a-InGaZnO₄ at a low density of 5.53 g/cm³, Ga atom (bonded to 4 O; 3.87 Å from the defect) at an O vacancy holding one H (charge +1; as H on metal; the missing O was bonded to 3 Ga and 1 Zn; nearest metals Ga at 2.1 Å, Zn at 2.2 Å, Ga at 2.4 Å, Ga at 2.5 Å and Ga at 3.1 Å) | DFT-r2SCAN (remark: such values missed their lab check; a learned potential made the glass; the structure isn't a minimum in HSE06) | ⁷¹Ga quadrupole coupling constant (C_Q): 15.7 MHz | asymmetry parameter of the nuclear quadrupole interaction: 0.08